Simulation summary

When an In atom (bonded to 6 O at 2.13 to 2.35 Å) in a-InGaZnO$_{4}$ cooled at a rate of 270 × 10¹² K/s (quenched structure 5, no defects) is calculated with r²SCAN (remark: such values missed their lab check, which had only other elements; a learned potential made the glass; the sign means little, as η is near 1), the quadrupole coupling C_Q of ¹¹⁵In is -94 MHz and the field-gradient asymmetry η is 0.99.

When an In atom (bonded to 5 O; 3.62 Å from the defect) at an O vacancy holding one H (charge +1; as H on metal; the missing O was bonded to 1 In and 2 Ga; nearest metals Ga at 1.8 Å, In at 2.3 Å, Ga at 2.7 Å, In at 3.6 Å and In at 3.6 Å) in a-In–Ga–Zn–O with cation ratio In:Ga:Zn = 4:1:1 is calculated with r²SCAN (remark: such values missed their lab check, which had only other elements; a learned potential made the glass; the sign means little, as η is near 1), the quadrupole coupling C_Q of ¹¹⁵In is 333 MHz and the field-gradient asymmetry η is 0.96.

We ran r²SCAN on an In atom (bonded to 6 O at 2.08 to 2.40 Å) in a-In–Ga–Zn–O with cation ratio In:Ga:Zn = 2:1:2 (quenched structure 1, no defects) (remark: such values missed their lab check, which had only other elements; a learned potential made the glass) and found that its quadrupole coupling C_Q of ¹¹⁵In is 238 MHz and its field-gradient asymmetry η is 0.21.

When an In atom (bonded to 4 O at 2.01 to 2.19 Å) in amorphous In-Ga-Zn oxide (In:Ga:Zn = 2:1:1) (defect-free, quenched sample 7) is calculated with HSE06 on r2SCAN geometries (remark: such values missed their lab check, which had only other elements; a learned potential made the glass), the quadrupole coupling C_Q of ¹¹⁵In is 370 MHz.

We ran HSE06 on r2SCAN geometries on an In atom (bonded to 6 O; 2.79 Å from the defect) at interstitial H (charge -1; as H on metal; nearest metals Zn at 1.6 Å, Zn at 1.7 Å, In at 2.7 Å, Zn at 2.7 Å and In at 2.8 Å) in In-Zn-O in the amorphous phase (In:Zn at. ratio 1:3) (remark: such values missed their lab check, which had only other elements; a learned potential made the glass; usually not the lowest form at this charge) and found that its quadrupole coupling C_Q of ¹¹⁵In is -87 MHz.

We ran HSE06 on r2SCAN geometries on an In atom (bonded to 6 O at 2.10 to 2.36 Å) in amorphous In-Ga-Zn oxide (In:Ga:Zn = 3:1:2) (defect-free, quenched sample 6) (remark: such values missed their lab check, which had only other elements; a learned potential made the glass) and found that its quadrupole coupling C_Q of ¹¹⁵In is -111 MHz.

When an In atom (bonded to 5 O at 2.09 to 2.19 Å) in a-In–Ga–Zn–O with cation ratio In:Ga:Zn = 1:3:2 (quenched structure 2, no defects) is calculated with HSE06 on r2SCAN geometries (remark: such values missed their lab check, which had only other elements; a learned potential made the glass; the sign means little, as η is near 1), the quadrupole coupling C_Q of ¹¹⁵In is -98 MHz.

We ran r²SCAN on an In atom (with a share of the trapped electrons; neighbours O at 2.13, 2.21, 2.29 and 2.49 Å; nearest metal In at 2.88 Å; 2.21 Å from the defect) at an O vacancy (charge 0; the missing O was bonded to 3 In and 1 Ga; nearest metals In at 1.9 Å, In at 2.2 Å, In at 2.5 Å, Ga at 3.1 Å and Ga at 3.5 Å) in amorphous In-Ga oxide (In:Ga = 3:1) (remark: such values missed their lab check, which had only other elements; a learned potential made the glass; it may ionize in a larger cell; includes a lasting rearrangement of the glass) and found that its quadrupole coupling C_Q of ¹¹⁵In is -260 MHz and its field-gradient asymmetry η is 0.07.

We ran HSE06 on r2SCAN geometries on an In atom (with a share of the trapped electrons; neighbours O at 2.08, 2.20, 2.34 and 2.37 Å; nearest metal In at 2.94 Å; 1.63 Å from the defect) at an O vacancy (charge 0; the missing O was bonded to 3 In; nearest metals In at 1.6 Å, In at 2.0 Å, In at 2.2 Å, Ga at 3.0 Å and Zn at 3.2 Å) in amorphous In-Ga-Zn oxide (In:Ga:Zn = 4:2:3) (remark: such values missed their lab check, which had only other elements; a learned potential made the glass) and found that its quadrupole coupling C_Q of ¹¹⁵In is -260 MHz and its field-gradient asymmetry η is 0.47.

When an In atom (bonded to 6 O at 2.10 to 2.36 Å) (the lower in coupling of 2 such) in In-Ga-O in the amorphous phase (In:Ga at. ratio 1:1) (quenched structure 3, no defects) is calculated with r²SCAN (remark: such values missed their lab check, which had only other elements; a learned potential made the glass), the quadrupole coupling C_Q of ¹¹⁵In is 72 MHz and the field-gradient asymmetry η is 0.51.

We ran r2SCAN with semicore states on an In atom (bonded to 5 O at 2.05 to 2.20 Å) in a-In–Ga–Zn–O with cation ratio In:Ga:Zn = 5:1:3 (quenched structure 3, no defects) (remark: such values missed their lab check, which had only other elements; a learned potential made the glass) and found that its quadrupole coupling C_Q of ¹¹⁵In is -130 MHz.

When an In atom (bonded to 5 O; 3.54 Å from the defect) at interstitial H (charge -1; as a hydroxyl; nearest metals In at 2.6 Å, In at 2.7 Å, In at 3.0 Å, In at 3.1 Å and In at 3.2 Å) in glassy In$_{2}$O$_{3}$ is calculated with HSE06 on r2SCAN geometries (remark: such values missed their lab check, which had only other elements; a learned potential made the glass; it may ionize in a larger cell; metals trap two of the electrons, and in HSE06 such forms are almost never as stable as charge +1; includes a lasting rearrangement of the glass), the quadrupole coupling C_Q of ¹¹⁵In is 127 MHz.

When an In atom (bonded to 5 O at 2.15 to 2.18 Å) in a-In–Ga–Zn–O with cation ratio In:Ga:Zn = 1:2:1 (quenched structure 4, no defects) is calculated with HSE06 on r2SCAN geometries (remark: such values missed their lab check, which had only other elements; a learned potential made the glass), the quadrupole coupling C_Q of ¹¹⁵In is 251 MHz.

When an In atom (bonded to 5 O; 3.00 Å from the defect) at interstitial H (charge -1; as a hydroxyl; nearest metals In at 2.7 Å, In at 2.7 Å, In at 2.9 Å, In at 3.0 Å and Ga at 3.0 Å) in a-In–Ga–Zn–O with cation ratio In:Ga:Zn = 3:1:1 is calculated with LAK on r2SCAN geometries (remark: such values missed their lab check, which had only other elements; a learned potential made the glass; metals trap two of the electrons, and in HSE06 such forms are almost never as stable as charge +1), the quadrupole coupling C_Q of ¹¹⁵In is 162 MHz.

We ran LAK on r2SCAN geometries on an In atom (bonded to 5 O; 3.11 Å from the defect) at an O vacancy (charge 0; the missing O was bonded to 3 In and 1 Zn; nearest metals In at 1.2 Å, Zn at 2.1 Å, In at 2.3 Å, In at 3.1 Å and In at 3.2 Å) in In-Zn-O in the amorphous phase (In:Zn at. ratio 1:2) (remark: such values missed their lab check, which had only other elements; a learned potential made the glass; the structure isn't a minimum in HSE06) and found that its quadrupole coupling C_Q of ¹¹⁵In is 185 MHz.

When an In atom (bonded to 5 O; 2.70 Å from the defect) at interstitial H (charge -1; as a hydroxyl; nearest metals Ga at 2.3 Å, In at 2.7 Å, Ga at 2.9 Å, In at 2.9 Å and Ga at 2.9 Å) in a-In–Ga–Zn–O with cation ratio In:Ga:Zn = 2:2:1 is calculated with r²SCAN (remark: such values missed their lab check, which had only other elements; a learned potential made the glass; metals trap two of the electrons, and in HSE06 such forms are almost never as stable as charge +1), the quadrupole coupling C_Q of ¹¹⁵In is -297 MHz and the field-gradient asymmetry η is 0.76.

We ran HSE06 on r2SCAN geometries on an In atom (bonded to 4 O and 1 H; to 5 O without the defect; 1.83 Å from the defect) at interstitial H (charge -1; as H on metal; nearest metals Zn at 1.7 Å, In at 1.8 Å, Zn at 2.6 Å, Ga at 3.2 Å and Zn at 3.2 Å) in a-In–Ga–Zn–O with cation ratio In:Ga:Zn = 1:1:4 (remark: such values missed their lab check, which had only other elements; a learned potential made the glass; usually not the lowest form at this charge) and found that its quadrupole coupling C_Q of ¹¹⁵In is -380 MHz.